At the r2SCAN+rVV10 level, Nb11Co10Au4Hg4Sn11 (space group Amm2, orthorhombic) shows a crystallographic density D_x of 10.47 g/cm^3, an E_compound − E_competing phases of 58 meV/atom, a cohesive energy per atom of 4.72 eV per atom and a N(E_F) of 0.18 per eV per atom.
According to r2SCAN, Ta2W7 (space group P-1) has a crystallographic density D_x of 18.68 g/cm^3, an E_compound − E_competing phases of 12 meV/atom, a cohesive energy per atom of 8.04 eV per atom and a N(E_F) of 0.36 per eV per atom.
At the r2SCAN+rVV10 level, Se3S (space group C2) shows a shear modulus of elasticity of 10 GPa and a modulus of elasticity in tension of 26 GPa.
According to r2SCAN, RbSbS3 (space group P21, monoclinic) has a shear modulus of elasticity of 9 GPa and a modulus of elasticity in tension of 22 GPa.